Computed values

## hexagonal molybdenum monophosphide in P-6m2, V solute, rich limits from the elemental reference phases or the onset of spontaneous vacancy formation, neglecting secondary compound phases
optB86b-vdW on r2SCAN geometries results
remark: not checked against measurements
equilibrium activation energy of diffusion as an interstitial, from its most stable site (Mo-rich): 6.12 eV
equilibrium activation energy of diffusion as an interstitial, from its most stable site (P-rich): 7.49 eV

## orthorhombic dinickel silicide in Pnma, Mo solute, rich limits from the elemental reference phases or the onset of spontaneous vacancy formation, neglecting secondary compound phases
r2SCAN results
remark: not checked against measurements; this route is in doubt
equilibrium activation energy of diffusion as an interstitial, from its most stable site (Ni-rich): 4.92 eV
equilibrium activation energy of diffusion as an interstitial, from its most stable site (Si-rich): 5.71 eV

## cubic tungsten mononitride in Pm-3m, Ta solute, rich limits from the elemental reference phases or the onset of spontaneous vacancy formation, neglecting secondary compound phases
PBEsol on r2SCAN geometries results
remark: not checked against measurements
equilibrium activation energy of diffusion as an interstitial, from its most stable site (W-rich): 7.91 eV
equilibrium activation energy of diffusion as an interstitial, from its most stable site (N-rich): 8.99 eV

## cubic nickel disilicide in Fm-3m, Fe solute, rich limits from the elemental reference phases or the onset of spontaneous vacancy formation, neglecting secondary compound phases
optB86b-vdW on r2SCAN geometries results
remark: not checked against measurements
equilibrium activation energy of diffusion as an interstitial, from its most stable site (Ni-rich): 4.22 eV
equilibrium activation energy of diffusion as an interstitial, from its most stable site (Si-rich): 5.20 eV

## hexagonal hafnium metal in P63/mmc, Li solute
RPBE on r2SCAN geometries results
remark: the same calculation in r2SCAN missed its lab check
equilibrium activation energy of diffusion as an interstitial, from its most stable site: 2.25 eV

## hexagonal molybdenum monocarbide in P-6m2, Re solute, rich limits from the elemental reference phases or the onset of spontaneous vacancy formation, neglecting secondary compound phases
RPBE on r2SCAN geometries results
remark: not checked against measurements
equilibrium activation energy of diffusion as an interstitial, from its most stable site (Mo-rich): 11.27 eV
equilibrium activation energy of diffusion as an interstitial, from its most stable site (C-rich): 11.63 eV

## NbSi2 in P6222, dissolved Au, rich limits set by the pure elements or spontaneous vacancies, ignoring other compounds
PBEsol on r2SCAN geometries results
remark: not checked against measurements
equilibrium activation energy of diffusion as an interstitial, from its most stable site (Nb-rich): 4.36 eV
equilibrium activation energy of diffusion as an interstitial, from its most stable site (Si-rich): 3.73 eV